r²SCAN+rVV10 gives a Cl atom (in Cl2Hf; bonded to Hf) of the adsorbed product of the step HfCl3* → HfCl2* + Cl* (earlier: HfCl4 dissociates at its bond to Cl) on bare m-HfO2(-111) surface (0.76 nm⁻² coverage) (remark: the product may have lower forms) a Cl-Hf bond distance of 2.33 Å and a height z (z = 0 at the top heavy atom of the adsorbate-free surface) of 3.3 Å.

transition-state theory on r²SCAN+rVV10 gives the reaction SiH2Cl* → SiH2* + Cl* (decomposition of an adsorbed fragment; the group's Cl moves to a surface Ge atom that is bonded to its site, and its Si atom bonds to a surface Ge atom that is bonded to its site) at neighbouring atoms of two dimers in one row (Ge-SiH2Cl and Ge-Cl) on otherwise clean germanium (001)-(2×1) surface (2.56 nm² surface cell) (remark: this method missed its lab check on barriers) a log10 of the rate constant in s⁻¹ at 300 °C of 6.4, a log10 of the rate constant in s⁻¹ at 400 °C of 7.3 and a log10 of the rate constant in s⁻¹ at 500 °C of 8.0.